1. BiTi2Se6 (C2/m): r2SCAN+rVV10 geometric thickness of one layer (without vdW radii) 3.31 Å, bulk interlayer spacing 6.12 Å, shortest interatomic distance between layers 3.16 Å
2. MgO, Li migration by the interstitial mechanism, rock-salt, charge +1: RPA+ on r2SCAN's orbitals (remark: this method missed its lab check) migration barrier in all three dimensions 1.46 eV
3. orthorhombic dicalcium germanide (Pnma), v_Ca defect, direct coordinates 0.02 0.25 0.18, Wyckoff symbol 4c: HSE06 hybrid DFT (0/-) CTL above the VBM 0.00 eV, (0/-) CTL below the CBM 0.74 eV, (-/2-) CTL above the VBM 0.04 eV, (-/2-) CTL below the CBM 0.70 eV
4. trigonal rubidium hexafluorohafnate (01-11) surface (P-3m1), 2 F termination above F: r2SCAN meta-GGA F surface-atom displacement along the outward normal, referenced to the slab center -0.07 Å
5. orthorhombic TiCa2O4 (Pnma), Nb_Ti defect: DD-RSH-CAM (+/0) CTL above the VBM 5.81 eV, (+/0) CTL below the CBM 1.84 eV, (0/-) CTL above the VBM 7.23 eV, (0/-) CTL below the CBM 0.42 eV
6. tetragonal CuHf4P (100) surface (P4/mcc), Cu termination above Hf and, on the other side, Hf termination above Hf and P: r2SCAN meta-GGA average surface formation energy 2.22 J m-2, directionally averaged mean tensile surface stress f 2.0 N/m
7. Ga4As3N (P-43m), (111) surface, ending in half a plane of Ga over 3 Ga: r2SCAN meta-GGA WF 3.93 eV
8. cubic WSnCu6Se8 (100) surface (F-43m), half a layer of Cu2Sn termination above 4 Se, from the bulk band edges: HSE06 hybrid DFT conduction band minimum below the vacuum level 4.49 eV
9. cubic Au3Y3Sb4 (I-43d), C_Sb defect, under the most favorable growth conditions for the defect: r2SCAN with HSE06 band edges (remark: further charges may be stable) formation energy (charge +3, Fermi level at VBM) 4.30 eV, formation energy (charge +2, Fermi level at VBM) 3.75 eV, formation energy (charge +1, Fermi level at VBM) 3.64 eV, formation energy (charge 0, Fermi level at VBM) 4.45 eV, formation energy (charge -1, Fermi level at VBM) 5.09 eV
10. rhombohedral AlFeF6 (11-20) surface (R-3), F termination above F, F and FeAl: r2SCAN+U surface formation energy 0.91 J m-2
11. monoclinic NbAlBaO5 (C2/c), Er_Ba defect: r2SCAN with HSE06 band edges (remark: further charges may be stable; 4f levels left out) (+/0) CTL above the VBM 3.86 eV, (+/0) CTL below the CBM 0.62 eV
12. hexagonal Bi5TiLa3 (P63/mcm), single sulfur impurity atom: r2SCAN+rVV10 (remark: it replaces Bi; with a chemical potential of -0.22 eV for the replaced atom) solution enthalpy referenced to the pure solute element -1.89 eV